First-principles data

According to binary-encounter-Bethe (BEB) theory on Hartree-Fock orbitals with an ωB97M-V threshold, gaseous Si5H12 (name: neopentasilane) (remark: not checked against measurements) has a total electron-impact ionization cross section at 70 eV of 21.1 Å², a total electron-impact ionization cross section at 100 eV of 19.4 Å², a total electron-impact ionization cross section at 200 eV of 14.2 Å², a total electron-impact ionization cross section at 500 eV of 7.77 Å² and a total electron-impact ionization cross section at 1000 eV of 4.58 Å².

At the binary-encounter-Bethe (BEB) theory on Hartree-Fock orbitals with an ωB97M-V threshold level, gaseous Ir(OMe)2 (name: dimethoxoiridium) (remark: not checked against measurements; Hartree-Fock's electronic state may differ from DFT's; a ground state's spin is unsure) shows a total electron-impact ionization cross section at 70 eV of 13.8 Å², a total electron-impact ionization cross section at 100 eV of 13.8 Å², a total electron-impact ionization cross section at 200 eV of 11.4 Å², a total electron-impact ionization cross section at 500 eV of 6.95 Å² and a total electron-impact ionization cross section at 1000 eV of 4.28 Å².

At the binary-encounter-Bethe (BEB) theory on Hartree-Fock orbitals with an ωB97M-V threshold level, gaseous MoHCl4 (name: tetrachlorohydridomolybdenum) (remark: not checked against measurements; Hartree-Fock's electronic state may differ from DFT's) shows a total electron-impact ionization cross section at 70 eV of 16.1 Å², a total electron-impact ionization cross section at 100 eV of 15.6 Å², a total electron-impact ionization cross section at 200 eV of 12.3 Å², a total electron-impact ionization cross section at 500 eV of 7.18 Å² and a total electron-impact ionization cross section at 1000 eV of 4.33 Å².

According to binary-encounter-Bethe (BEB) theory on Hartree-Fock orbitals with an ωB97M-V threshold, gaseous Ga(OMe) (name: methoxogallium) (remark: not checked against measurements) has a total electron-impact ionization cross section at 70 eV of 7.49 Å², a total electron-impact ionization cross section at 100 eV of 7.41 Å², a total electron-impact ionization cross section at 200 eV of 6.14 Å², a total electron-impact ionization cross section at 500 eV of 3.85 Å² and a total electron-impact ionization cross section at 1000 eV of 2.44 Å².

According to binary-encounter-Bethe (BEB) theory on Hartree-Fock orbitals with an ωB97M-V threshold, gaseous SnBrI (name: bromoiodotin) (remark: not checked against measurements) has a total electron-impact ionization cross section at 70 eV of 13.3 Å², a total electron-impact ionization cross section at 100 eV of 12.1 Å², a total electron-impact ionization cross section at 200 eV of 8.68 Å², a total electron-impact ionization cross section at 500 eV of 4.72 Å² and a total electron-impact ionization cross section at 1000 eV of 2.77 Å².

According to binary-encounter-Bethe (BEB) theory on Hartree-Fock orbitals with an ωB97M-V threshold, gaseous InBr2 (name: indium dibromide) (remark: not checked against measurements) has a total electron-impact ionization cross section at 70 eV of 11.8 Å², a total electron-impact ionization cross section at 100 eV of 11.1 Å², a total electron-impact ionization cross section at 200 eV of 8.59 Å², a total electron-impact ionization cross section at 500 eV of 5.01 Å² and a total electron-impact ionization cross section at 1000 eV of 3.05 Å².

According to binary-encounter-Bethe (BEB) theory on Hartree-Fock orbitals with an ωB97M-V threshold, gaseous Zr(SiH3)4 (name: tetrakis(silyl)zirconium) (remark: not checked against measurements; Hartree-Fock's electronic state may differ from DFT's) has a total electron-impact ionization cross section at 70 eV of 23.3 Å², a total electron-impact ionization cross section at 100 eV of 21.5 Å², a total electron-impact ionization cross section at 200 eV of 15.8 Å², a total electron-impact ionization cross section at 500 eV of 8.72 Å² and a total electron-impact ionization cross section at 1000 eV of 5.16 Å².

According to binary-encounter-Bethe (BEB) theory on Hartree-Fock orbitals with an ωB97M-V threshold, gaseous InH3(OH2) (name: aquatrihydridoindium) (remark: not checked against measurements) has a total electron-impact ionization cross section at 70 eV of 7.82 Å², a total electron-impact ionization cross section at 100 eV of 7.63 Å², a total electron-impact ionization cross section at 200 eV of 6.24 Å², a total electron-impact ionization cross section at 500 eV of 3.84 Å² and a total electron-impact ionization cross section at 1000 eV of 2.39 Å².

At the binary-encounter-Bethe (BEB) theory on Hartree-Fock orbitals with an ωB97M-V threshold level, gaseous AlH2Ph (name: dihydrido(phenyl)aluminium) (remark: not checked against measurements) shows a total electron-impact ionization cross section at 70 eV of 16.3 Å², a total electron-impact ionization cross section at 100 eV of 15.6 Å², a total electron-impact ionization cross section at 200 eV of 12.1 Å², a total electron-impact ionization cross section at 500 eV of 6.96 Å² and a total electron-impact ionization cross section at 1000 eV of 4.19 Å².

According to binary-encounter-Bethe (BEB) theory on Hartree-Fock orbitals with an ωB97M-V threshold, gaseous Sn(CH2Ph)Cl3 (name: (benzyl)trichlorotin) (remark: not checked against measurements) has a total electron-impact ionization cross section at 70 eV of 26.5 Å², a total electron-impact ionization cross section at 100 eV of 25.6 Å², a total electron-impact ionization cross section at 200 eV of 20.0 Å², a total electron-impact ionization cross section at 500 eV of 11.6 Å² and a total electron-impact ionization cross section at 1000 eV of 6.98 Å².

According to binary-encounter-Bethe (BEB) theory on Hartree-Fock orbitals with an ωB97M-V threshold, gaseous CoCl2(NHMe2) (name: dichloro(dimethylamine)cobalt) (remark: not checked against measurements; Hartree-Fock's electronic state may differ from DFT's) has a total electron-impact ionization cross section at 70 eV of 16.5 Å², a total electron-impact ionization cross section at 100 eV of 16.3 Å², a total electron-impact ionization cross section at 200 eV of 13.3 Å², a total electron-impact ionization cross section at 500 eV of 8.03 Å² and a total electron-impact ionization cross section at 1000 eV of 4.95 Å².

At the binary-encounter-Bethe (BEB) theory on Hartree-Fock orbitals with an ωB97M-V threshold level, gaseous GeH3(SMe) (name: (methanethiolato)germane) (remark: not checked against measurements) shows a total electron-impact ionization cross section at 70 eV of 11.2 Å², a total electron-impact ionization cross section at 100 eV of 10.5 Å², a total electron-impact ionization cross section at 200 eV of 7.87 Å², a total electron-impact ionization cross section at 500 eV of 4.41 Å² and a total electron-impact ionization cross section at 1000 eV of 2.62 Å².

According to binary-encounter-Bethe (BEB) theory on Hartree-Fock orbitals with an ωB97M-V threshold, gaseous SnCl3(NHtBu) (name: (tert-butylamido)trichlorotin) (remark: not checked against measurements) has a total electron-impact ionization cross section at 70 eV of 24.1 Å², a total electron-impact ionization cross section at 100 eV of 23.4 Å², a total electron-impact ionization cross section at 200 eV of 18.4 Å², a total electron-impact ionization cross section at 500 eV of 10.7 Å² and a total electron-impact ionization cross section at 1000 eV of 6.44 Å².

According to binary-encounter-Bethe (BEB) theory on Hartree-Fock orbitals with an ωB97M-V threshold, gaseous MnBr(CO)5 (name: bromopentacarbonylmanganese) (remark: not checked against measurements; its ionization threshold is unsure; Hartree-Fock's electronic state may differ from DFT's) has a total electron-impact ionization cross section at 70 eV of 18.9 Å², a total electron-impact ionization cross section at 100 eV of 19.3 Å², a total electron-impact ionization cross section at 200 eV of 16.5 Å², a total electron-impact ionization cross section at 500 eV of 10.3 Å² and a total electron-impact ionization cross section at 1000 eV of 6.45 Å².

According to binary-encounter-Bethe (BEB) theory on Hartree-Fock orbitals with an ωB97M-V threshold, gaseous RuI4 (name: ruthenium tetraiodide) (remark: not checked against measurements; its ionization threshold is unsure; Hartree-Fock's electronic state may differ from DFT's) has a total electron-impact ionization cross section at 70 eV of 24.5 Å², a total electron-impact ionization cross section at 100 eV of 22.7 Å², a total electron-impact ionization cross section at 200 eV of 16.8 Å², a total electron-impact ionization cross section at 500 eV of 9.41 Å² and a total electron-impact ionization cross section at 1000 eV of 5.59 Å².

At the binary-encounter-Bethe (BEB) theory on Hartree-Fock orbitals with an ωB97M-V threshold level, gaseous ZnEt(nBu) (name: butyl(ethyl)zinc) (remark: not checked against measurements) shows a total electron-impact ionization cross section at 70 eV of 19.2 Å², a total electron-impact ionization cross section at 100 eV of 18.8 Å², a total electron-impact ionization cross section at 200 eV of 15.2 Å², a total electron-impact ionization cross section at 500 eV of 9.18 Å² and a total electron-impact ionization cross section at 1000 eV of 5.68 Å².